DFT results

| Compound | Method | Remark | Conduction-band offset (Na0.5Ag0.5TaO3 minus YSc0.25In0.75O3) [eV] |
|---|---|---|---|
| YSc0.25In0.75O3/Na0.5Ag0.5TaO3 on Sr0.5Pb0.5TiO3(001) | a dielectric-dependent hybrid + SOC | this method failed a lab check: barrier for electrons | -1.77 |